aqueous W-O scission with Cl⁻ as the etching species (WO$_{2}$(OH)-OWO$_{2}$OH cluster for WO$_{3}$), 3 further explicit waters, etchant at 1 mol/L, a path on which the metal first binds the new group / ωB97M-V/SMD//B3LYP-D4 (remark: this method missed its lab check; the metal has fewer neighbors than in many solids, so may react far more easily than its film; the metal may hold too few waters; ωB97M-V's barriers on metals are below measured ones; forms with a further bridge, which can be much lower, were left out) / gas-phase electronic contribution to the activation free energy at 25 °C 23.7 kJ mol⁻¹ / continuum solvation term of the activation Gibbs energy ΔG‡ at 25 °C 27.4 kJ mol⁻¹ / ZPE contribution to ΔG‡ at 25 °C -6.9 kJ mol⁻¹ / thermal contribution to the activation enthalpy (excluding zero-point energy) at 25 °C -1.0 kJ mol⁻¹ / contribution of the entropy of activation to ΔG‡ at 25 °C (−TΔS‡) 0.1 kJ mol⁻¹
CuAl (space group C2/m, No. 12), Al-site Si, the 4i Al site whose nearest neighbor is Cu at 2.50 Å, cell with β = 125° / RPBE (remark: not checked against measurements) / defect formation energy relative to the lowest-energy Si site at the Cu-rich limit where a native defect becomes spontaneous 0.12 eV / defect formation energy relative to the lowest-energy Si site at the Al-rich limit where a native defect becomes spontaneous 0.29 eV / formation energy relative to the most stable Si site, at the midpoint of the chemical potential range 0.12 eV
an O vacancy near the interface of Hf0.5Zr0.5O2/SiO2 on Si(001), 2.3 Å into the amorphous SiO2 from interface 3, the second interface of SiO2 with Hf0.5Zr0.5O2, at a site bonded to 2 Si / HSE06 hybrid DFT (remark: one site in one model) / total spin moment in charge state 0 0.00 μB / minimum Si–Si distance across the vacancy (q = 0) 2.42 Å
one Al atom on free-standing monolayer h-BN with a four-atom hole (one N and its three neighbours) whose 6 rim atoms are replaced by O / r2SCAN+rVV10 (remark: this method missed its lab check) / binding strength at the deepest site, measured from the isolated atom (positive if bound) 0.43 eV / saddle-point energy for passing through, measured from the free-atom limit 0.15 eV / energy at the most stable site relative to bulk Al 3.31 eV / energy of the penetration transition state referenced to bulk Al 3.88 eV / energy change from an adatom on the pristine sheet to the most stable site -0.13 eV / saddle-point energy for permeation through the sheet, relative to an adatom on the pristine sheet 0.45 eV
alpha-quartz SiO2 (space group P3221), interstitial F next to interstitial F, charge -1, spin 1/2, about C1 symmetry, nucleus: Si with 4 O at 1.60 to 1.63 Å, 3.44 Å from the atom with the most spin / HSE06 hybrid DFT (remark: this charge is never the stable one; HSE06, which gave the structure, may spread the hole too far) / integrated spin magnetization in the atom's Voronoi volume 0.003 electrons / integrated s spin density inside the atomic PAW sphere -0.002 electrons / net p-electron spin within the atom's projector augmented-wave sphere -0.002 electrons / atomic d spin population ρ$_{d}$ (PAW sphere) 0.003 electrons
gaseous TiHCl⁺, cation of: chlorohydridotitanium / ωB97M-V//ωB97X-D3(BJ) / multiplicity of the electronic ground state 2
amorphous oxide with a metal composition of In:Ga:Zn = 2:2:1, Ga atom (bonded to 5 O; 3.99 Å from the defect) at interstitial H (charge -1; as H on metal; nearest metals Zn at 1.6 Å, In at 2.0 Å, In at 3.3 Å, Ga at 3.4 Å and In at 3.6 Å) / r2SCAN meta-GGA (remark: not checked against measurements; a learned potential made the glass; usually not the lowest form at this charge; includes a lasting rearrangement of the glass; without the cell's charged background, about 0.2 eV higher per unit of positive charge; with the core hole its sign may differ) / Ga 1s binding energy shift in the initial-state approximation, relative to the Ga mean in the pristine film -0.19 eV / initial-state Ga 1s core-level binding energy shift relative to the same atom in the defect-free structure 0.02 eV
one added water molecule (whole or as two hydroxyls) in amorphous In-Ga oxide (In:Ga = 1:5), at a site beside a void where it rests at charge 0 as two hydroxyls, with O bonded to Ga at 1.88 Å, Ga at 1.90 Å, and O bonded to Ga at 1.96 Å, Ga at 2.10 Å, Fermi level at the conduction band minimum, against water vapour / DD-PBE0 (remark: a learned potential made the glass; not checked against measurements, and a related check on crystals missed; without dispersion; one site in one model) / ΔE$_{f}$ (charge 0) -0.95 eV
Si3N4 on Si(001), interstitial H (charge +1; 1.5 Å into the amorphous Si3N4 from the interface; nearest its centre are H at 0.0 Å, N at 1.0 Å and Si at 2.3 Å) in a stack / PBEsol on HSE06 geometries (remark: atoms' shifts narrowly missed their lab check; one small model of the interface) / change in initial-state N 1s binding energy caused by the defect at one atom 3.4 Å from its centre 0.49 eV / change in initial-state N 1s binding energy caused by the defect at one atom 3.5 Å from its centre 0.61 eV / change in initial-state Si 2p binding energy caused by the defect at one atom 3.5 Å from its centre 0.29 eV
InGaZnO$_{4}$ (amorphous, quench rate = 270 K/ps), Zn atom (bonded to 4 O; 3.92 Å from the defect) at an O vacancy (charge +2; the missing O was bonded to 2 Ga and 1 Zn; nearest metals Ga at 2.1 Å, Ga at 2.7 Å, Zn at 2.7 Å, Ga at 3.4 Å and Zn at 3.9 Å) / r2SCAN meta-GGA (remark: not checked against measurements; a learned potential made the glass; without the cell's charged background, about 0.2 eV higher per unit of positive charge; with the core hole its sign may differ) / Zn 1s binding energy shift in the initial-state approximation, relative to the Zn mean in the pristine film 0.22 eV / initial-state Zn 1s core-level binding energy shift relative to the same atom in the defect-free structure 0.12 eV
m-hafnium oxide, Ag interstitial, net spin 0 μB at charge +1 and 1 μB at charge 0 / HISS (remark: one charge is never the lowest (negative U); the host also self-traps holes; such values missed their lab check) / vertical emission energy for radiative hole capture at charge state 0 4.60 eV
gaseous CF2CO / ωB97M-V//ωB97X-D3(BJ) (remark: not checked against measurements) / adiabatic IE 9.30 eV
two-atom system of uncharged C and Sr in free space, lowest electronic state found, relative to the separate atoms / scalar-relativistic MP2 (remark: not checked against measurements) / interatomic potential energy U(r) at r = 1.5 Å 3.401 eV / interatomic potential energy U(r) at r = 1.6 Å 1.886 eV / interatomic potential energy U(r) at r = 1.8 Å 0.362 eV / interatomic potential energy U(r) at r = 2 Å -1.062 eV
amorphous InGaO_x (In/Ga = 1/1), O atom (neighbours In at 2.10 Å (which has 7 O), In at 2.10 Å (5 O), In at 2.17 Å (4 O), In at 2.28 Å (7 O); 2.95 Å from the defect) at an O vacancy (charge +1; the missing O was bonded to 3 In and 1 Ga; nearest metals Ga at 2.1 Å, In at 2.1 Å, In at 2.3 Å, In at 2.5 Å and Ga at 3.3 Å) / r2SCAN meta-GGA (remark: not checked against measurements; a learned potential made the glass; this form is never the stable one in HSE06) / ¹⁷O Fermi contact term -67.6 MHz / principal value of A(¹⁷O) with the smallest magnitude -56.6 MHz / intermediate-magnitude principal value of the ¹⁷O hyperfine tensor -57.1 MHz / principal value of A(¹⁷O) with the largest magnitude -89.0 MHz
wurtzite AlN with Ti on 4.17% of the cation sites and C on 4.17% of the anion sites, stress-free, one quasi-random Al46Ti2C2N46 cell / DFT-LDA / basal-plane static dielectric constant at fixed strain 8.45 / clamped static relative permittivity along the c axis 10.49
thermal ALD of Mo on Mo(110) from Mo(C6H6)2, then H2O, doses: 10 Pa for 2 s then 100 Pa for 10 s, with 5 s purges / a mean-field microkinetic model on rev-vdW-DF2 (worse than guessing on published processes) (remark: this model missed its lab check; the model has no sink for the precursor's carbon, so any that stays limits growth; saturation is unsure, as dense layers rebuild the surface; no growth of Mo, with solid MoC favoured; that may be false, as this functional puts deposition too far uphill) / net Mo growth per cycle at 300 °C 0.015 atoms/nm²